Computed values

MACE-MPA-0 (machine-learned potential) gives V2WSi6 in No. 21 (-2% uniaxial strain along [001]) a mean atomic volume of 13 Å³/atom.
DFT-PBEsol predicts that EuNi4Sb2 in No. 166 has a mean atomic volume of 17 Å³/atom.